Calculations on CaY2C6 [C2/m] (compare: mixture) with RPBE yield a V$_{RPBE}$ of 14.86 Å3/atom and a RPBE enthalpy of formation ΔH$_{f}$ at 0 K of -0.125 eV/atom.

Calculations on orthorhombic Cl2 K1 Na1 [Imma, #74] (compare: mixture) with RPBE yield a V$_{RPBE}$ of 30.49 Å3/atom and a RPBE enthalpy of formation ΔH$_{f}$ at 0 K of -1.840 eV/atom.